Computed values

## PbSnSSe (Pmm2), -3% uniaxial strain along [001]
PBEsol results
d_max from Se to its first coordination shell: 2.986 Å
avg. transverse strain ε_T: 0.877 %

## kieserite-type MgH2SeO5 (C2/c, no. 15), uniaxial [010] strain of -3%
PBE results
d_max from Se to its first coordination shell: 1.681 Å
avg. transverse strain ε_T: 0.954 %

## BiSb3Se2Te4 (Cm), -1.6% biaxial strain in the (001) plane
PBEsol results
d_max from Se to its first coordination shell: 3.085 Å
perpendicular strain ε_⊥ along the (001) normal: 1.364 %

## WMo3S4Se4 (Pm), -1% biaxial strain in the (001) plane
PBE+D3(BJ) results
d_max from Se to its first coordination shell: 2.529 Å
perpendicular strain ε_⊥ along the (001) normal: 0.395 %

## ordered InTe0.5Se0.25S0.25 (Fmm2, no. 42)
PBEsol results
d_max from Se to its first coordination shell: 2.637 Å

## CdZnSe2 (Cm), -2.4% biaxial strain in the (001) plane
PBEsol results
d_max from Se to its first coordination shell: 2.633 Å
perpendicular strain ε_⊥ along the (001) normal: 2.563 %

## Cd3SeTe2 (Imm2, no. 44)
PBEsol results
d_max from Se to its first coordination shell: 2.664 Å

## LuAgSe2 (lutetium silver selenide) (P212121, no. 19)
r2SCAN results
d_max from Se to its first coordination shell: 2.830 Å

## GeSb2SeTe3 (Imm2), at 2 GPa
r2SCAN results
d_max from Se to its first coordination shell: 2.435 Å
relative volume variation: -5.816 %

## ordered SnS1.75Se0.25 (Cm, no. 8), +3% equibiaxial strain in (100)
PBE+D3(BJ) results
d_max from Se to its first coordination shell: 2.730 Å
perpendicular strain ε_⊥ along the (100) normal: -3.208 %

## ordered Cd0.25Mg0.75S0.5Se0.5 (Cmm2, no. 35)
PBEsol results
d_max from Se to its first coordination shell: 2.617 Å

## NbW3Se8 (niobium tungsten selenide) (Pmm2, no. 25), uniaxial [100] strain of -1%
r2SCAN+D3(BJ) results
d_max from Se to its first coordination shell: 2.589 Å
avg. transverse strain ε_T: 0.189 %

## Pt3TaS2Se6 (Pm, no. 6), -2% equibiaxial strain in (010)
PBE+D3(BJ) results
d_max from Se to its first coordination shell: 3.088 Å
perpendicular strain ε_⊥ along the (010) normal: 0.976 %

## Pd3Nb2Se8 (palladium niobium selenide) (Pbam, no. 55), -3.6% equibiaxial strain in (010)
PBE results
d_max from Se to its first coordination shell: 2.646 Å
perpendicular strain ε_⊥ along the (010) normal: 2.182 %

## PbCd4Se5 (Imm2), +1.5% biaxial strain in the (010) plane
PBE results
d_max from Se to its first coordination shell: 3.003 Å
perpendicular strain ε_⊥ along the (010) normal: -1.645 %

## Na2Ge2Se5 (Cmcm), -0.8% uniaxial strain along [010]
PBEsol results
d_max from Se to its first coordination shell: 2.396 Å
avg. transverse strain ε_T: 0.245 %